crystal; space group; method; result
rhombohedral As2Te2S; R-3m; the study of doping limits (r²SCAN+rVV10, against HSE06's band edges); "E_CBM − E_pin for n-type doping 0.45 eV; p-type Fermi-level pinning energy above the valence-band maximum 0.18 eV"
orthorhombic Ca2Si; -; the study of doping limits (r²SCAN, against HSE06's band edges); "E_CBM − E_pin for n-type doping -0.69 eV; p-type Fermi-level pinning energy above the valence-band maximum -0.34 eV; lower of the n-type and p-type doping limits -0.69 eV"